Se vacancy decorated with N near the amorphous Al2O3/monolayer WSe2 interface, d = 1.6 Å from interface 1 into ML WSe2 by r²SCAN+rVV10 (remark: one site in one model; one charge is only metastable; includes a wider rearrangement of the stack; the same calculation in HSE06 missed its lab check) -> transition level above valence band of monolayer WSe2 (+1/0) -0.27 eV